Computed values

According to SevenNet-l3i5 (machine-learned potential), Pt₂NCl in P4₂ has a lowest optical phonon at the zone centre (negative if imaginary) of 22.57 cm⁻¹.
According to GFN1-xTB (tight binding), ordered Ge₀.₂₅Si₀.₇₅ in P3m1 (ε_biax = +2% in the (101̄0) plane) has a lowest optical phonon at the zone centre (negative if imaginary) of 81.44 cm⁻¹.
According to MACE-MPA-0 (machine-learned potential), ordered Hf₀.₅Ti₀.₅Te₂ in P4̄m2 has a lowest optical phonon at the zone centre (negative if imaginary) of -44.34 cm⁻¹.
According to PBEsol, SiO₂ in Fd3̄m (biaxially strained by +1% in the (111) plane, cell otherwise fixed) has a lowest optical phonon at the zone centre (negative if imaginary) of 13.98 cm⁻¹.
At the PBE level, cadmium mercury telluride (Cd₅HgTe₆) in C2/m shows a lowest optical phonon at the zone centre (negative if imaginary) of -81.14 cm⁻¹.
At the PBEsol level, 3C-SiC (+2.4% [001] uniaxial strain) shows a lowest optical phonon at the zone centre (negative if imaginary) of 773.1 cm⁻¹, a mean electronic relative permittivity of 7.115, a long-wavelength refractive index (mean over directions) of 2.667 and a birefringence (extraordinary less ordinary index) of 0.025. In experiments on unstrained SiC (3C, F-43m), the electronic permittivity is 6.52 (index squared extrapolated to zero photon energy, refractive index extrapolation) and the refractive index is 2.6916 (at 498 nm). In experiments on unstrained SiC (phase not stated), the size of the birefringence is 0.043 (single crystal, at 589 nm).
According to rev-vdW-DF2, MoSeTe in P6₃mc has a lowest optical phonon at the zone centre (negative if imaginary) of 24.19 cm⁻¹.
At the MACE-MPA-0 (machine-learned potential) level, CaPb5SnGeO2 in Amm2 shows a lowest optical phonon at the zone centre (negative if imaginary) of -138.2 cm⁻¹.